Simulation summary

a-HfO2 surface covered with fluorine at 6.7 atoms/nm², reaction HfCl4 → HfCl3* + Cl* at a full inhibitor layer of aniline (bound by aniline → aniline*; 3.3 per nm²), less one molecule per cell,, 1.19 nm² cell, gas at 10 Pa
functional: transition-state theory on rev-vdW-DF2//r2SCAN+rVV10
remark: not checked against measurements; a lower path may exist; from a constrained structure, not a true saddle; in the adsorbed product the ligand only bridges to the surface; one patch of a glass that a learned potential made; the product can fall back, so it assumes a further step that takes 1 s; the rate leaves out the wait in a deeper state, so may be far too fast; the slab has a lower form; the top may be a constrained point on the way into the layer; the top of the way in, as none of the reaction's own was located; with estimated vibrations
log10 of the net rate per site in s⁻¹, ignoring competing reactions (150 °C): 2.9
log10 of the net rate per site in s⁻¹, ignoring competing reactions (250 °C): -0.3
log10 of the net rate per site in s⁻¹, ignoring competing reactions (350 °C): -2.4